Calculated properties

formula  symmetry  system  experimental value  theory  remark  result
Hf on Mo's site beside an adatom of H in free-standing monolayer 2H-MoSe2  -  -  -  HSE06  the same atoms are lower as another defect; such values missed their lab check  ε(-1/0) − E_v 0.73 eV; E_c − ε(-1/0) 1.25 eV; vacuum-aligned ε(0/-1) -5.00 eV
ordered Mg0.5Zn0.5O  #26  Mg-site Mo (Mo_{Mg}), an ordered alloy  -  DD-RSH-CAM  less sure for a partly filled d or f shell; the host's gap may be too wide  ε(+3/+4) − E_v 1.56 eV; E_c − ε(+3/+4) 4.17 eV; ε(+2/+3) − E_v 2.20 eV; E_c − ε(+2/+3) 3.53 eV; ε(0/+2) − E_v 4.96 eV; E_c − ε(0/+2) 0.77 eV
GaN  -  F–Sc complex (F_{N}–Sc_{Ga}), in its lowest form at each charge  -  HSE06  not checked against measurements  ε(0/+2) − E_v 2.59 eV; pressure coefficient of the (+2/0) transition level relative to the valence band maximum -5 meV/GPa; pressure derivative of the (+2/0) level depth below the conduction-band minimum 43 meV/GPa
ordered AlSb0.75As0.25  #215  Al-site Ge (Ge_{Al}), an ordered alloy  -  DD-RSH-CAM  spin-orbit coupling matters here, and is left out; a lower state may be missing; a charge may not be stable; this method missed its lab check  ε(0/+1) − E_v 1.25 eV; E_c − ε(0/+1) 0.22 eV; ε(-1/0) − E_v 1.46 eV; E_c − ε(-1/0) 0.01 eV
alpha-Al2O3  R-3c  C on O's site next to Cl on O's site, in its lowest form at each charge  -  r²SCAN  not checked against measurements  ε(0/+1) − E_v 2.64 eV; pressure coefficient of the (+1/0) transition level relative to the valence band maximum 7 meV/GPa; pressure derivative of the (+1/0) level depth below the conduction-band minimum 42 meV/GPa
4H-SiC  -  C–F complex (C_{Si}–F_{i}), on the hexagonal site of Si, net spin 1 μB at charge 0 and 0 μB at charge -1, in a metastable form at charge -1  -  DD-r2SCAN  one charge is never the lowest (negative U); the pair isn't bound at some charges  ε(-1/0) − E_v 3.07 eV; E_c − ε(-1/0) 0.43 eV
ordered Hf0.5Zr0.5O2  #7  Ta–H complex (Ta_{Hf}–H_{i}), net spin 1 μB at charge -1 and 0 μB at charge -2, in a metastable form at charge -2  -  r²SCAN  this method missed its lab check  ε(-2/-1) − E_v 4.29 eV; E_c − ε(-2/-1) 0.17 eV
ordered In0.25Al0.75As  #215  As-site H (H_{As}), an ordered alloy  -  HSE06  a charge may not be stable  ε(-1/0) − E_v 1.56 eV; E_c − ε(-1/0) 0.59 eV; ε(-2/-1) − E_v 1.75 eV; E_c − ε(-2/-1) 0.40 eV
monoclinic HfO2  #14  Nb–Si complex (Nb_{Hf}–Si_{Hf}), net spin 1 μB at charge 0 and 2 μB at charge -1, in a metastable form at charge -1  -  HSE06  -  ε(-1/0) − E_v 5.01 eV; E_c − ε(-1/0) 0.71 eV
cassiterite (SnO2)  -  Sn-site Ir (Ir_{Sn}), net spin 1 μB at charge +2 and 2 μB at charge +1  -  r²SCAN  one charge would lose its carrier to a band; this method missed its lab check  ε(+1/+2) − E_v -0.19 eV; E_c − ε(+1/+2) 1.97 eV
free-standing h-BN monolayer with an Ge adatom  -  -  -  dielectric-dependent range-separated hybrid r2SCAN  such values missed their lab check  ε(+1/+2) − E_v -0.20 eV; vacuum-aligned ε(+2/+1) -8.05 eV; ε(0/+1) − E_v 2.34 eV; vacuum-aligned ε(+1/0) -5.51 eV; ε(-1/0) − E_v 6.18 eV; vacuum-aligned ε(0/-1) -1.67 eV
GaP  -  S–vacancy complex (S_{P}–V_{Ga}), in its lowest form at each charge  -  HSE06  the spin is unsure; not checked against measurements  ε(-1/0) − E_v 0.55 eV; pressure coefficient of the (0/-1) transition level relative to the valence band maximum -11 meV/GPa; pressure derivative of the (0/-1) level depth below the conduction-band minimum -9 meV/GPa
luzonite Ga0.75Al0.25As  -  Al-site Be (Be_{Al}), an ordered alloy  -  DD-RSH-CAM + a hydrogenic model with r2SCAN's band mass  this method missed its lab check  ε(-1/0) − E_v 0.04 eV; E_c − ε(-1/0) 1.85 eV
ordered In0.125Al0.875N  #8  Al-site Ce (Ce_{Al}), an ordered alloy, on the 2a site with 4 N neighbours at a mean 1.91 Å  -  DD-RSH-CAM  less sure for a partly filled d or f shell; not checked against measurements  ε(0/+1) − E_v 2.85 eV; E_c − ε(0/+1) 2.37 eV
orthorhombic Ta3N5  -  N-site P (P_{N}), on the 8f site with 4 Ta neighbours at a mean 2.12 Å  -  DD-RSH-CAM  -  ε(+2/+4) − E_v 1.85 eV; E_c − ε(+2/+4) 0.46 eV; ε(0/+2) − E_v 1.92 eV; E_c − ε(0/+2) 0.39 eV
cubic diamond (C)  -  Al–H complex (Al_{C}–H_{i}), net spin 1 μB at charge -1 and 0 μB at charge -2  -  HISS  the pair isn't bound at some charges; this method missed its lab check  ε(-2/-1) − E_v 5.42 eV; E_c − ε(-2/-1) 0.60 eV
interstitial W in PSG, P/Si = 0.125  -  mean over cells' lowest sites  -  DD-PBE0 on r2SCAN geometries  not checked against measurements; the glass is a bond-switching model; this method may prefer other sites  ε(+2/+3) − E_v 3.76 eV; ε(+1/+2) − E_v 4.33 eV
HfSiO4  I41/amd  Ni on Hf's site, net spin 3 μB at charge -1 and 2 μB at charge -2  -  DD-r2SCAN  -  ε(-2/-1) − E_v 2.07 eV; E_c − ε(-2/-1) 6.51 eV
ordered ZnSe0.25S0.75  #215  Se-site Sn (Sn_{Se}), an ordered alloy  -  HSE06  the host's gap may be too narrow  ε(-2/-1) − E_v 2.73 eV; E_c − ε(-2/-1) 0.30 eV
rutile TiO2  -  Ti-site vanadium, net spin 0 μB at charge +1 and 1 μB at charge 0  -  HISS  depends on the cell's size; this method missed its lab check  ε(0/+1) − E_v 1.64 eV; E_c − ε(0/+1) 2.51 eV
a vacancy on an inner site of S in free-standing monolayer TiS3  -  -  -  rev-vdW-DF2  a shallow level, mostly set by the cell's size; depends on the cell's size; the same atoms are lower as another defect; such values missed their lab check  ε(0/+1) − E_v 0.02 eV; E_c − ε(0/+1) 0.28 eV
InP  -  In-site Rh (Rh_{In}), net spin 2 μB at charge 0 and 3 μB at charge -1  InP (F-43m): defect level above the valence band = 0.73 eV (for Rh, single acceptor, substitutional on cation site, hole trap, approximate, deep level transient spectroscopy)  HISS  the spin is unsure; this method missed its lab check  ε(-1/0) − E_v 0.75 eV; E_c − ε(-1/0) 0.98 eV
an extra Ga atom in silicon-rich hydrogenated amorphous silicon nitride (SiN:H) with 13% H  -  mean over cells' lowest sites  -  PBEsol on r2SCAN geometries  not checked against measurements; the glass is a bond-switching model  ε(0/+1) − E_v 1.56 eV
single Pd adatom on a freestanding 1T-SnSe2 monolayer  -  -  -  r2SCAN+rVV10  the adatom has sunk in, nearly as a split interstitial; such values missed their lab check  ε(0/+1) − E_v 0.25 eV; E_c − ε(0/+1) 0.85 eV; vacuum-aligned ε(+1/0) -6.08 eV
ordered Mg0.5Zn0.5Se  #115  Se-site Br (Br_{Se}), an ordered alloy  -  HSE06 + a hydrogenic model with r2SCAN's band mass  the host's gap may be too narrow; this method missed its lab check  ε(0/+1) − E_v 2.90 eV; E_c − ε(0/+1) 0.04 eV
cubic La2O3  Ia-3  S on O's site  -  HSE06  r2SCAN misplaces the host's 4f levels; the host's gap may be too narrow  ε(0/+2) − E_v 1.79 eV; E_c − ε(0/+2) 3.16 eV; ε(-1/0) − E_v 4.55 eV; E_c − ε(-1/0) 0.40 eV
trigonal NbLiO3  -  Au interstitial (Au_{i})  -  HSE06  a lower state may be missing; spin-orbit coupling matters here, and is left out; less sure for a partly filled d or f shell; an unsure finite-size correction; the host's gap is unsure; the guest may have taken a host atom's site; this method missed its lab check  ε(+3/+5) − E_v 1.78 eV; E_c − ε(+3/+5) 3.35 eV
an extra Ir atom in hydrogenated amorphous carbon (a-C:H) with 36% H  -  mean over cells' lowest sites  -  PBEsol on r2SCAN geometries  not checked against measurements; the glass is a bond-switching model; charge or spin leaves the guest in some cells  ε(0/+1) − E_v 0.07 eV; ε(-1/0) − E_v 1.31 eV
In interstitial in a-LaAlO3  -  mean over cells' lowest sites  -  r²SCAN  not checked against measurements; a learned potential made the glass  ε(+1/+3) − E_v 2.16 eV
YAG (Y3Al5O12)  Ia-3d  Sr on Y's site  -  DD-RSH-CAM  a charge may not be stable; the host's gap may be too wide; this method missed its lab check  ε(-1/0) − E_v 2.12 eV; E_c − ε(-1/0) 5.96 eV
Aurivillius-phase Ta2Bi2SrO9  #36  Sr-site B (B_{Sr})  -  r2SCAN with HSE06 band edges + a hydrogenic model with r2SCAN's band mass  the host's gap is unsure; this method missed its lab check  ε(0/+1) − E_v 3.77 eV; E_c − ε(0/+1) 0.00 eV
Ge  -  C–N complex (C_{Ge}–N_{Ge}), in its lowest form at each charge  -  HSE06  -  ε(-1/0) − E_v 0.34 eV; pressure coefficient of the (0/-1) transition level relative to the valence band maximum -5 meV/GPa; pressure derivative of the (0/-1) level depth below the conduction-band minimum 56 meV/GPa